{"compound": "NbS2", "system": "two-dimensional crystal", "method": "PBEsol", "length of lattice vector a [Å]": 3.300, "mean NN distance [Å]": 2.460, "thickness d from the bottommost to the topmost atom [Å]": 3.114, "minimum distance from S to its nearest neighbors [Å]": 2.460, "longest S–X distance (X = first-shell neighbor) [Å]": 2.460}
{"compound": "Ga2S3", "space_group": "R-3c", "method": "HSE06", "theoretical VBM–CBM gap [eV]": 1.31, "expt.": "Ga2S3 (Cc): band gap 3.2 eV"}